Calculated properties

Formula & Case & Theory & Net spin on all the Co atoms [electrons] & Net spin on all the La atoms [electrons] & Net spin on all the O atoms [electrons] \\
\hline
A-La$_2$O$_3$ & substitutional Co on the La site (CoLa), charge state 0, S = 2, approximately Cs symmetry & HSE06 & 3.11 & 0.02 & 0.86 \\